r²SCAN gives the Ta$_\text{Ga}$ defect in gallium(III) nitride (charge state +2) a Bader charge of N (mean over 4 atoms 1.9 Å from the defect's centre) of -1.60 e, a Bader charge of N (one atom 3.2 Å from the defect's centre) of -1.62 e, a Bader charge of Ga (mean over 3 atoms 3.2 Å from the defect's centre) of 1.62 e and a Bader charge of Ga (mean over 9 atoms 3.3 Å from the defect's centre) of 1.62 e.
transition-state theory on optB88-vdW//r²SCAN+rVV10 gives the reaction Hf(OtBu)4 → C16H35HfO4* + H* (by C-H scission; Hf(OtBu)4 = tetrakis(tert-butoxo)hafnium) at a full inhibitor layer of acetylacetone (enol) (bound by Hacac → C5H7O2* + ½ H2; 2.5 per nm²) on pristine Ru(0001) (surface cell area 1.57 nm², p = 10 Pa) (remark: not checked against measurements; assumes that the H is carried off; the inhibitors move aside, over an unknown barrier; with estimated vibrations) a log10 of the net rate per site in s⁻¹, ignoring competing reactions (150 °C) of -11.8, a log10 of the net rate per site in s⁻¹, ignoring competing reactions (250 °C) of -10.5 and a log10 of the net rate per site in s⁻¹, ignoring competing reactions (350 °C) of -9.7.
r²SCAN+rVV10 predicts that SiMe3(NMe2) adsorbed on hydroxylated anatase TiO2(001), with 4.7 terminal OH per nm² (non-dissociative adsorption, θ = 0.78 nm⁻²) (remark: the real surface's reconstruction is left out; at best metastable, as a reacted form is lower in r2SCAN+rVV10) has a deformation energy of the surface of 0.66 eV, a deformation energy of the adsorbate of 0.23 eV, an interaction energy of the deformed adsorbate and surface of -1.85 eV and a nonlocal dispersion term of the adsorption energy of -0.58 eV.
r²SCAN+rVV10 predicts that antipolar o-HfO$_{2}$ (Pbca) with 12.5% of cation sites occupied by Al and 12.5% by Nb (zero external stress, random alloy modelled by one Hf$_{24}$Al$_{4}$Nb$_{4}$O$_{64}$ SQS) has a mean Bader charge of Al of 2.60 e, a mean Bader charge of Hf of 2.73 e, a mean Bader charge of Nb of 2.88 e and a mean Bader charge of O of -1.36 e.
rev-vdW-DF2 predicts that an ordered monolayer of the thiol C18H38S (R-SH → RS* + H*, R = octadecyl, H* on a surface anion) on unmodified HfO$_{2}$($\bar{1}$11) in the monoclinic phase (grafting density 2.29 molecules/nm², 1 per simulation cell) (remark: this kind of calculation missed its lab check; such tilts were far too large) has a tilt of the tails from the surface normal of 66 degrees.
ωB97M-V//ωB97X-D3(BJ) gives gaseous Mo(CO)4(NH3) (name: amminetetracarbonylmolybdenum) a Mo 4d share of the orbital emptied by vertical ionization of 64 %, a O 2p share of the orbital emptied by vertical ionization of 20 %, a C 2p share of the orbital emptied by vertical ionization of 12 % and a root-mean-square radius of the orbital emptied by vertical ionization of 1.7 Å.
r²SCAN ΔSCF on r²SCAN+rVV10 geometries predicts that an N atom (in C8H23N4Ti; bonded to 2 C and Ti) of reacted Ti(NMe2)4 (split into C8H23N4Ti (on W) and H (on W)) on bare W(110) surface (adsorbate coverage of 0.88 per nm²) (remark: not checked against measurements; other products may be lower) has an initial-state part of the N 1s shift (relative to N bonded to 2 C and Ti in gaseous Ti(NMe2)4, after adding the adsorbate-free surface's work function) of 2.11 eV.
LDA gives monoclinic (P21/c) Hf0.5Zr0.5O2 with Ca on 6.25% of the cation sites and compensating vacancies on 3.12% of the O sites (clamped to the polar phase's (001) plane at 0% biaxial strain, in its own lowest orientation, one quasi-random Hf15Zr15Ca2O62 cell) (remark: not checked against measurements) a mean static permittivity (at fixed strain) of 17.8, a static permittivity normal to the film (at fixed strain, with its long axis along the film's normal and its twofold axis in the film's plane) of 15.1, a mean optical permittivity of 5.02, a lowest principal static permittivity (at fixed strain) of 14.9, a middle principal static permittivity (at fixed strain) of 19.0 and a highest principal static permittivity (at fixed strain) of 19.5.
r²SCAN on HSE06 geometries predicts that interstitial Si in β-Si3N4 [P63/m] (charge -3, spin 1/2, about C3h symmetry, nucleus: N with 3 Si at 1.73 to 1.82 Å, 2.73 Å from the atom with the most spin, mean of 3 alike) (remark: in a test radical the isotropic part was over 25% off the all-electron value) has an isotropic ¹⁴N hyperfine coupling a of -0.28 MHz and an axial ¹⁴N hyperfine coupling b (A∥ = a + 2b) of 0.25 MHz.
r²SCAN gives the Si-terminated fluorite NiSi2(111) / 7 atomic planes of N-terminated rock-salt TiN(111) / Si-terminated fluorite NiSi2(111) junction (films in order from the bottom, supercell of 7/12/7 surface cells, strained ≤ 1.9% to match, close-packed rows of each film at 11° then 11° to those of the film below, no misorientation between the two leads) (remark: an idealized interface) an interlayer spacing (between the lower NiSi2 and the TiN) of 1.36 Å, a shortest Si-N distance (between the lower NiSi2 and the TiN) of 1.72 Å, a shortest Si-Ti distance (between the lower NiSi2 and the TiN) of 2.61 Å, a shortest Ni-N distance (between the lower NiSi2 and the TiN) of 2.15 Å and a shortest Ni-Ti distance (between the lower NiSi2 and the TiN) of 3.41 Å.
PBE0-D3(BJ)/SMD//B3LYP-D4 gives the reaction of the HfO$_{2}$ model cluster Hf(OH)$_{3}$-OHf(OH)$_{3}$ with two molecules of HF in water that breaks the Hf–O bond (via initial addition of the incoming ligand to the metal, 1 M etchant as a preformed complex, 3 added explicit waters) (remark: this method missed its lab check; includes the metal's uptake of water; the metal may hold too few waters; forms with a further bridge, which can be much lower, were left out) a Gibbs energy of the reactant complex relative to the separated reactants (25 °C) of -75.2 kJ/mol, a Gibbs energy of the first transition state relative to the separated reactants (Hf-F forms and H transfer, 25 °C) of -68.3 kJ/mol, a Gibbs energy of the first intermediate relative to the separated reactants (with the bond whole and a new group other than water on the metal, 25 °C) of -135.5 kJ/mol, a Gibbs energy of the second transition state relative to the separated reactants (Hf-F forms and 2 H transfers, 25 °C) of -94.2 kJ/mol, a Gibbs energy of the second intermediate relative to the separated reactants (with the bond whole and a new group other than water on the metal, 25 °C) of -177.1 kJ/mol and a Gibbs energy of the third transition state relative to the separated reactants (2 H transfers, 25 °C) of -124.7 kJ/mol.
r²SCAN gives an O atom (bonded to 2 In and 1 Zn; 3.30 Å from the defect) at interstitial H (charge +1; as a hydroxyl; nearest metals Ga at 2.5 Å, In at 2.7 Å, In at 2.7 Å, In at 2.8 Å and Zn at 3.1 Å) in underdense amorphous InGaZnO$_{4}$ of density 5.53 g/cm³ (remark: not checked against measurements; a learned potential made the glass; without the cell's charged background, about 0.2 eV higher per unit of positive charge; with the core hole its sign may differ) an initial-state O 1s binding-energy shift (relative to its element's mean in the defect-free film) of 0.03 eV and an initial-state O 1s binding-energy shift (relative to the same atom without the defect) of 0.03 eV.
r²SCAN+rVV10 predicts that an inhibitor layer of 1,3-diisopropylimidazol-2-ylidene (bound by IiPr → IiPr*) on amorphous Al$_{2}$O$_{3}$ with 7.2×10¹⁴ OH/cm² (1.11 nm² supercell) (remark: this method missed its lab check on layers' densities and losses; one more molecule would fit; one patch of a glass that a learned potential made; the slab has a lower form) has a saturation coverage (until sites run out or further molecules gain over 0.5 eV less than the first) of 0.9 molecules per nm².
r²SCAN gives an O3≡Si• dangling bond near the SiO$_{2}$/Si$_{0.75}$Ge$_{0.25}$(001) interface, with the Si$_{0.75}$Ge$_{0.25}$ pseudomorphically strained to Si (3.6 Å into the amorphous SiO2 from interface 2, total charge 0, reaction: Si• + H2 → Si-H + H) (remark: one path at one site in one model; the same calculation in HSE06 missed its lab check) an energy of the initial state relative to the neutral dangling bond alone and H2 in the gas of -0.02 eV, an energy of the transition state relative to the neutral dangling bond alone and H2 in the gas of 0.44 eV and a reaction energy from separated reactants to separated products of 0.44 eV.
RPBE//rev-vdW-DF2 predicts that AlCl2I on Al-terminated θ-CuAl2(001) (remark: the same calculation in rev-vdW-DF2 missed its lab check) has an adsorption energy (negative if bound) of -1.23 eV and a formation energy (against Al(s), HCl(g), HI(g) and H2(g)) of -4.04 eV.
transition-state theory on rev-vdW-DF2//r²SCAN+rVV10 gives the etch step (*O)3SiF + HF(g) → (*O)2SiF2 + *OH (HF breaking the Si-O back bond) on α-cristobalite SiO$_{2}$(101) surface with a coverage of 4.9 F/nm² (1.63 nm² surface cell) (remark: r2SCAN+rVV10 missed its lab check on barriers) a log10 of the rate of crossing the barrier in s⁻¹ (from the gas at 1 Torr, per free site, 25 °C) of -12.3, a log10 of the rate of crossing the barrier in s⁻¹ (from the gas at 1 Torr, per free site, 250 °C) of -6.0, a log10 of the rate of crossing the barrier in s⁻¹ (from the gas at 1 Torr, per free site, 600 °C) of -2.5 and a log10 of the rate constant of crossing the barrier in s⁻¹ (from the adsorbed state, 25 °C) of -5.4.
ωB97X-D3(BJ) predicts that the product-side complex on the gas-phase silylation pathway from MoOF$_{4}$ + SiH$_{4}$ to MoO(SiH$_{3}$)F$_{3}$ + HF (total electron spin 0) has a H-F distance (bond that the reaction forms) of 0.94 Å and a H-F Mayer bond order (bond that the reaction forms) of 0.91.
r²SCAN-D4//ωB97X-D3(BJ) predicts that dissociative electron attachment to gas-phase NiBr$_{2}$ yielding NiBr⁻ + Br (remark: not checked against measurements; a ground state's spin is unsure) has a thermochemical threshold energy at 0 K of 2.06 eV.
r²SCAN gives the 12 O atoms (those within 4 Å of the defect) at interstitial H (charge -1; as H on metal; nearest metals In at 1.8 Å, In at 2.2 Å, Ga at 2.9 Å, In at 3.0 Å and Zn at 3.7 Å) in a-InGaZnO (In:Ga:Zn = 3:1:1) (remark: not checked against measurements; a learned potential made the glass; usually not the lowest form at this charge; includes a lasting rearrangement of the glass; without the cell's charged background, about 0.2 eV higher per unit of positive charge) a mean initial-state O 1s binding-energy shift (relative to the same atoms without the defect) of -0.11 eV.
CCSD(T)//ωB97X-D3(BJ) predicts that MoF$_{5}$ + SiCl$_{2}$ → Mo(SiCl$_{2}$F)F$_{4}$ (insertion, gas phase) (remark: the same calculation in ωB97M-V missed its lab check on transition metals' reaction enthalpies) has a reaction enthalpy at 298 K of -207.6 kJ/mol.
r²SCAN + SOC gives Heusler Au$_{2}$ZrIn [Fm$\bar{3}$m] (at the r2SCAN equilibrium geometry) a mean Fermi velocity of 8.34 ×10⁵ m/s.
ωB97M-V/SMD//B3LYP-D4 with no outer waters gives the aqueous equilibrium [Au(H2O)4]³⁺ + NO3⁻ ⇌ [Au(NO3)(H2O)3]²⁺ + H2O (ligand, in any protonation state: nitrate) (remark: this method missed its lab check; the method's mean absolute error on like measurements is 8.1 log units) a log10 of the binding constant at 25 °C of 10.5 and a standard Gibbs energy of reaction at 25 °C of -60.0 kJ/mol.
optB88-vdW//rev-vdW-DF2 predicts that CHOH adsorbed on Rh(211) precovered with 1.7 hfac per nm² (1.78 nm² cell, hfac: hexafluoroacetylacetonate) (remark: the same calculation in rev-vdW-DF2 missed its lab check on clean surfaces; the search may have missed a lower arrangement of the layer) has a formation energy (against CH4(g), H2O(g) and H2(g)) of 0.79 eV.
HSE06 gives the F$_\text{O}$ defect in C-type dysprosium(III) oxide (remark: a further charge may be stable; this method missed its lab check) a highest stable charge of 1 e and a lowest stable charge of 0.00 e.